1. ordered Ge0.5Si0.5O2 in P312: rigid-ion Morse (force field) (remark: doubtful) total energy with respect to the P63-ordered phase -1.059 meV per atom